Simulation summary

crystal	symmetry	system	theory	remark	DOS within ~0.4 eV of E_F [states/eV per atom]
La2Au3Zn6	P31m, #157	-	GGA-PBEsol	-	0.572
Nb2Pt9Au	P4/mmm, #123	-	TM	-	0.500
LaZrNi2Ge2	P-3m1	-	optPBE-vdW	-	0.608
La2Y2Sn2O	I4/mmm	neutral O vacancy, 35-atom cell	HSE	-	0.721
Au2AgAlTe4	I-42m, #121	Bi_{Au} center, substituted fraction x = 1/8	GGA-PBEsol	-	0.473
HfSb2	I4/mcm	Zr substituting for Hf, 1 in 8	r²SCAN	-	0.279
K3Pt2O4	Cmcm	neutral Pt vacancy (site 2 of 2), 36-atom cell	HSE	doubtful: the average over energy may be far from the value at the Fermi level itself, and can even change the other way	0.193
ZrTi2TaGe2	P4mm, #99	-	rev-vdW-DF2	-	0.708